DFT results

Q: What does HSE06 (partly with r²SCAN force constants) + T-matrix and Boltzmann transport give for a La dopant on a C site (La_C) in 4H-carborundum in P63mc, No. 186 (4H phase, La displaced from the C h site on relaxation, -1 charge state, 1×10²⁰ defects per cm³, without scattering by free carriers, isotropic average) (remark: the same calculation in r2SCAN missed its lab check on dopants that give free carriers; the defect's scattering is probably a little low; from a small supercell, whose images affect the defect strongly)?
A: The κ_lat at 300 K with the defect modeled as a pure force-constant perturbation is 203 W/m-K.

Q: What does PBEsol (partly with r²SCAN force constants) + T-matrix and Boltzmann transport give for a substitutional Mn dopant (Mn_Si) in elemental silicon (Si) (uncharged, 3 unpaired e⁻) (remark: the same calculation in r2SCAN missed its lab check; leaves out scattering by the defect's spin or reorientation; rough, as it's largely extrapolated to long waves; rough, as its electronic state depends on the k-points; rough, as an atom is too loosely held to be harmonic)?
A: The lattice thermal conductivity (LTC) with 1 × 10^21 defects/cm^3 at T = 300 K is 5.66 W/m-K.

Q: What does HSE06 (partly with r²SCAN force constants) + T-matrix and Boltzmann transport give for a Sb dopant on a Si site (Sb_Si) in beta-trisilicon tetranitride (q = +1, n_def = 1 × 10²⁰ cm⁻³, no scattering by free carriers) (remark: the same calculation in r2SCAN missed its lab check on dopants that give free carriers; the defect's scattering is probably a little low; may not be converged in the phonon mesh; this method makes the pure crystal's conductivity far too high)?
A: The lattice thermal conductivity perpendicular to the c axis at 300 K is 56.8 W/m-K and the κ_ph(300 K) along c is 103 W/m-K.

Q: What does r²SCAN + T-matrix and Boltzmann transport give for the Cu interstitial (Cu_i) in zinc blende boron monophosphide in F-43m, No. 216 (q = +1, n_def = 1 × 10²⁰ cm⁻³, no scattering by free carriers) (remark: this method missed its lab check on dopants that give free carriers)?
A: The LTC at 300 K with the defect modelled as massless and altering only the interatomic force constants is 295 W/m-K.

Task: estimate the PBEsol (partly with r²SCAN force constants) + T-matrix and Boltzmann transport result for O on N's site in wurtzite GaN in P63mc (charge +1, no free-carrier scattering, averaged over directions) (remark: the same calculation in r2SCAN missed its lab check on dopants that give free carriers; the defect's scattering is probably a little low).
Answer: phononic thermal conductivity at 300 K with 1 × 10¹⁷ defects per cubic centimeter 224 W/m-K, lattice thermal conductivity at 300 K for a defect concentration of 1 × 10¹⁸ cm⁻³ 224 W/m-K, κ_lat(300 K) at a defect concentration of 1×10¹⁹ cm⁻³ 219 W/m-K, 300 K lattice thermal conductivity at a defect density of 1E20 cm-3 184 W/m-K and lattice thermal conductivity (LTC) with 1 × 10^21 defects/cm^3 at T = 300 K 110 W/m-K

Task: estimate the HSE06 (partly with r²SCAN force constants) + T-matrix and Boltzmann transport result for Nb on Al's site in alpha-Al2O3 in R-3c (charge +2, no free-carrier scattering, 1e20 defects/cm³, averaged over directions) (remark: the same calculation in r2SCAN missed its lab check on dopants that give free carriers; the defect's scattering is probably a little low; may not be converged in the phonon mesh).
Answer: k_L (T = 300 K, boundary scattering length 20 nm) 10.3 W/m-K, k_L (T = 300 K, boundary scattering length 100 nm) 15.6 W/m-K and k_L (T = 300 K, boundary scattering length 1000 nm) 22.3 W/m-K

Q: What does PBEsol (partly with r²SCAN force constants) + T-matrix and Boltzmann transport give for a Zn dopant on a Ge site (Zn_Ge) in zinc blende Ge0.5Si0.5 in F-43m, No. 216 (ordered structure, -2 charge state, defect concentration 1×10²⁰ cm⁻³, electron-phonon scattering neglected) (remark: the same calculation in r2SCAN missed its lab check on dopants that give free carriers; the real, disordered material conducts heat much less well)?
A: The k_L (T = 300 K, boundary scattering length 20 nm) is 8.29 W/m-K, the k_L (T = 300 K, boundary scattering length 100 nm) is 19.0 W/m-K and the k_L (T = 300 K, boundary scattering length 1000 nm) is 40.6 W/m-K.

Q: What does HSE06 (partly with r²SCAN force constants) + T-matrix and Boltzmann transport give for a Sn dopant on an Al site (Sn_Al) in aluminium nitride (AlN) (q = -1, defect density 1×10²⁰ cm⁻³, without phonon-carrier scattering, orientational average) (remark: the same calculation in r2SCAN missed its lab check on dopants that give free carriers; the defect's scattering is probably a little low)?
A: The k_L (T = 300 K, boundary scattering length 20 nm) is 26.2 W/m-K, the k_L (T = 300 K, boundary scattering length 100 nm) is 49.1 W/m-K and the k_L (T = 300 K, boundary scattering length 1000 nm) is 68.0 W/m-K.

Q: What does HSE06 (partly with r²SCAN force constants) + T-matrix and Boltzmann transport give for a Sn dopant on an In site (Sn_In) in indium mononitride (InN) (charge state +1, free-carrier scattering neglected, directionally averaged) (remark: the same calculation in r2SCAN missed its lab check on dopants that give free carriers; the defect's scattering is probably a little low)?
A: The phononic thermal conductivity at 300 K with 1 × 10¹⁷ defects per cubic centimeter is 132 W/m-K, the lattice thermal conductivity at 300 K for a defect concentration of 1 × 10¹⁸ cm⁻³ is 132 W/m-K, the κ_lat(300 K) at a defect concentration of 1×10¹⁹ cm⁻³ is 129 W/m-K, the 300 K lattice thermal conductivity at a defect density of 1E20 cm-3 is 108 W/m-K and the lattice thermal conductivity (LTC) with 1 × 10^21 defects/cm^3 at T = 300 K is 61.1 W/m-K.

Q: What does HSE06 (partly with r²SCAN force constants) + T-matrix and Boltzmann transport give for the Zn interstitial (Zn_i) in cubic boron monoarsenide in F-43m, No. 216 (q = +2, without phonon-carrier scattering) (remark: the same calculation in r2SCAN missed its lab check on dopants that give free carriers)?
A: The phononic thermal conductivity at 300 K with 1 × 10¹⁷ defects per cubic centimeter is 1570 W/m-K, the lattice thermal conductivity at 300 K for a defect concentration of 1 × 10¹⁸ cm⁻³ is 1220 W/m-K, the κ_lat(300 K) at a defect concentration of 1×10¹⁹ cm⁻³ is 474 W/m-K, the 300 K lattice thermal conductivity at a defect density of 1E20 cm-3 is 137 W/m-K and the lattice thermal conductivity (LTC) with 1 × 10^21 defects/cm^3 at T = 300 K is 55.3 W/m-K.

Task: estimate the PBEsol (partly with r²SCAN force constants) + T-matrix and Boltzmann transport result for a Nb dopant on a Mg site (Nb_Mg) in magnesium monoxide (MgO) (q = +3, without phonon-carrier scattering) (remark: the same calculation in r2SCAN missed its lab check on dopants that give free carriers; the defect's scattering is probably a little low).
Answer: phononic thermal conductivity at 300 K with 1 × 10¹⁷ defects per cubic centimeter 54.2 W/m-K, lattice thermal conductivity at 300 K for a defect concentration of 1 × 10¹⁸ cm⁻³ 53.9 W/m-K, κ_lat(300 K) at a defect concentration of 1×10¹⁹ cm⁻³ 51.0 W/m-K, 300 K lattice thermal conductivity at a defect density of 1E20 cm-3 36.5 W/m-K and lattice thermal conductivity (LTC) with 1 × 10^21 defects/cm^3 at T = 300 K 16.1 W/m-K

Task: estimate the r²SCAN + T-matrix and Boltzmann transport result for the H interstitial (H_i) in carbon (C) in Fd-3m, No. 227 (q = -1, n_def = 1 × 10²⁰ cm⁻³, no scattering by free carriers) (remark: this method missed its lab check on dopants that give free carriers).
Answer: LTC at 300 K with the defect modelled as massless and altering only the interatomic force constants 1080 W/m-K

Q: What does r²SCAN + T-matrix and Boltzmann transport give for a Ca dopant on a Zn site (Ca_Zn) in IGZO (ZnInGaO4) in R3m, No. 160 (direction-averaged, ordered cell, neutral charge state) (remark: this method missed its lab check; the real, disordered material conducts heat much less well)?
A: The phononic thermal conductivity at 300 K with 1 × 10¹⁷ defects per cubic centimeter is 24.8 W/m-K, the lattice thermal conductivity at 300 K for a defect concentration of 1 × 10¹⁸ cm⁻³ is 24.7 W/m-K, the κ_lat(300 K) at a defect concentration of 1×10¹⁹ cm⁻³ is 24.4 W/m-K, the 300 K lattice thermal conductivity at a defect density of 1E20 cm-3 is 22.2 W/m-K and the lattice thermal conductivity (LTC) with 1 × 10^21 defects/cm^3 at T = 300 K is 14.5 W/m-K.

Q: What does r²SCAN + T-matrix and Boltzmann transport give for Zn on Ga's site in zinc-blende GaAs in F-43m (charge -1, no free-carrier scattering) (remark: this method missed its lab check on dopants that give free carriers; the defect's scattering is probably a little low; the change in the bonds probably reaches beyond the atoms calculated)?
A: The phononic thermal conductivity at 300 K with 1 × 10¹⁷ defects per cubic centimeter is 42.6 W/m-K, the lattice thermal conductivity at 300 K for a defect concentration of 1 × 10¹⁸ cm⁻³ is 42.5 W/m-K, the κ_lat(300 K) at a defect concentration of 1×10¹⁹ cm⁻³ is 42.1 W/m-K, the 300 K lattice thermal conductivity at a defect density of 1E20 cm-3 is 38.6 W/m-K and the lattice thermal conductivity (LTC) with 1 × 10^21 defects/cm^3 at T = 300 K is 26.4 W/m-K.

Q: What does PBEsol (partly with r²SCAN force constants) + T-matrix and Boltzmann transport give for a Sb dopant on a Zr site (Sb_Zr) in m-zirconium(IV) oxide (1E20 defects/cm3, charge +1 each, free-carrier scattering off, lattice constants a < b < c) (remark: the same calculation in r2SCAN missed its lab check on dopants that give free carriers; the defect's scattering is probably a little low; the host's anharmonic force constants fit less well than usual)?
A: The κ_ph (∥ a, 300 K) is 8.65 W/m-K, the lattice thermal conductivity along the b axis at 300 K is 10.4 W/m-K and the lattice thermal conductivity perpendicular to the ab plane at 300 K is 7.88 W/m-K.

Task: estimate the r²SCAN + T-matrix and Boltzmann transport result for an In dopant on a Be site (In_Be) in wurtzite beryllium monoxide (q = +1, defect density 1×10²⁰ cm⁻³, without phonon-carrier scattering, orientational average) (remark: this method missed its lab check on dopants that give free carriers).
Answer: κ_L (300 K, defect mass perturbation only) 184 W/m-K

Q: What does PBEsol (partly with r²SCAN force constants) + T-matrix and Boltzmann transport give for a Cu dopant on an Al site (Cu_Al) in aluminium arsenide (AlAs) (q = -2, without phonon-carrier scattering) (remark: the same calculation in r2SCAN missed its lab check on dopants that give free carriers; the defect's scattering is probably a little low)?
A: The phononic thermal conductivity at 300 K with 1 × 10¹⁷ defects per cubic centimeter is 70.4 W/m-K, the lattice thermal conductivity at 300 K for a defect concentration of 1 × 10¹⁸ cm⁻³ is 69.3 W/m-K, the κ_lat(300 K) at a defect concentration of 1×10¹⁹ cm⁻³ is 61.2 W/m-K, the 300 K lattice thermal conductivity at a defect density of 1E20 cm-3 is 36.8 W/m-K and the lattice thermal conductivity (LTC) with 1 × 10^21 defects/cm^3 at T = 300 K is 15.6 W/m-K.

Task: estimate the PBEsol (partly with r²SCAN force constants) + Boltzmann transport (3- and 4-phonon scattering) result for α-Ga2O3 in R-3c (averaged over directions) (remark: not checked against measurements).
Answer: isotopically pure lattice thermal conductivity at 300 K 15.4 W/m-K

Q: What does PBEsol (partly with r²SCAN force constants) + T-matrix and Boltzmann transport give for a Pt dopant on a Sn site (Pt_Sn) in rutile tin(IV) oxide in P42/mnm, No. 136 (isotropic average, with 1e20 neutral defects per cm³) (remark: the same calculation in r2SCAN missed its lab check)?
A: The κ_L (300 K, defect mass perturbation only) is 33.7 W/m-K and the κ_lat at 300 K with the defect modeled as a pure force-constant perturbation is 34.5 W/m-K.

Task: estimate the r²SCAN + T-matrix and Boltzmann transport result for the H interstitial (H_i) in indium monoarsenide (InAs) (q = +1, n_def = 1 × 10²⁰ cm⁻³, no scattering by free carriers) (remark: this method missed its lab check on dopants that give free carriers; the defect's scattering is probably a little low; the host's gap nearly or wholly closes in this functional; rough, as an atom is too loosely held to be harmonic).
Answer: LTC at 300 K with the defect modelled as massless and altering only the interatomic force constants 12.4 W/m-K

Task: estimate the r²SCAN + T-matrix and Boltzmann transport result for a Sc dopant on an In site (Sc_In) in indium monophosphide (InP) (uncharged defects, concentration 1×10^20 cm^-3) (remark: this method missed its lab check).
Answer: κ_L (300 K, defect mass perturbation only) 38.9 W/m-K and κ_lat at 300 K with the defect modeled as a pure force-constant perturbation 35.5 W/m-K

Q: What does PBEsol (partly with r²SCAN force constants) + T-matrix and Boltzmann transport give for a Se dopant on an O site (Se_O) in cubic diindium trioxide (neutral charge state) (remark: the same calculation in r2SCAN missed its lab check)?
A: The phononic thermal conductivity at 300 K with 1 × 10¹⁷ defects per cubic centimeter is 12.8 W/m-K, the lattice thermal conductivity at 300 K for a defect concentration of 1 × 10¹⁸ cm⁻³ is 12.7 W/m-K, the κ_lat(300 K) at a defect concentration of 1×10¹⁹ cm⁻³ is 12.3 W/m-K, the 300 K lattice thermal conductivity at a defect density of 1E20 cm-3 is 10.1 W/m-K and the lattice thermal conductivity (LTC) with 1 × 10^21 defects/cm^3 at T = 300 K is 6.03 W/m-K.

Task: estimate the HSE06 (partly with r²SCAN force constants) + T-matrix and Boltzmann transport result for a Mo dopant on an Al site (Mo_Al) in B3 aluminum monophosphide (1 × 10^20 defects per cm^3, each with charge +1 and 2 unpaired electrons, no phonon scattering by free carriers) (remark: the same calculation in r2SCAN missed its lab check on dopants that give free carriers; leaves out scattering by the defect's spin or reorientation).
Answer: κ_L (300 K, defect mass perturbation only) 52.0 W/m-K